{"compound": "ZrBaN2", "space_group": "R-3m", "method": "HISS", "remark": "without LO-TO splitting", "highest Γ-point phonon frequency [cm⁻¹]": 617}
{"compound": "NiCo3Ta2Si4", "space_group": "C222", "method": "SevenNet-l3i5 (machine-learned potential)", "remark": "without LO-TO splitting", "highest Γ-point phonon frequency [cm⁻¹]": 560}
{"compound": "Ru7Co", "space_group": "R-3m", "method": "SevenNet-0 (machine-learned potential)", "remark": "without LO-TO splitting", "highest Γ-point phonon frequency [cm⁻¹]": 203}
{"compound": "Ir3FeNb2", "space_group": "Cmmm", "method": "PET-OMat-S (machine-learned potential)", "remark": "without LO-TO splitting", "highest Γ-point phonon frequency [cm⁻¹]": 235}
{"compound": "Cd3Be2SSe4", "space_group": "Imm2", "method": "PET-MAD-S 1.6+D3(BJ) (machine-learned potential)", "remark": "without LO-TO splitting", "highest Γ-point phonon frequency [cm⁻¹]": 513}
{"compound": "MgBa2F6", "space_group": "I4/mmm", "method": "PET-MAD-S 1.6 (machine-learned potential)", "remark": "without LO-TO splitting", "highest Γ-point phonon frequency [cm⁻¹]": 557}
{"compound": "AlB2-type CrB2", "system": "-1.5% (0001) biaxial strain", "method": "GGA-PBEsol", "remark": "without LO-TO splitting", "highest Γ-point phonon frequency [cm⁻¹]": 1001}
{"compound": "HgLiNaTe2", "space_group": "I-4m2", "method": "PET-MAD-S 1.6 (machine-learned potential)", "remark": "without LO-TO splitting", "highest Γ-point phonon frequency [cm⁻¹]": 255}